HoNi2Ge2 (I4/mmm, tetragonal)
functional: PBEsol
remark: not the ground state
volume: 15.7 Å³ per atom

InAlS3 (R3c, rhombohedral)
functional: GW (G0W0@PBE)
theoretical band gap: 2.45 eV